DFT results

According to r²SCAN, an O vacancy near the interface between monoclinic HfO$_{2}$(001) and amorphous SiO$_{2}$, HfO$_{2}$ on top (0.2 Å into the monoclinic HfO2 from interface 1, at a site bonded to 2 Hf + 1 Si) (remark: one site in one model; shallow levels aren't counted; the defect moves or rebonds away from this site) has a stable charge state with the Fermi level at the VBM of monoclinic HfO$_{2}$ of 2 e and a defect charge state favoured when the Fermi level sits at the conduction-band minimum of m-HfO$_{2}$ of -1 e.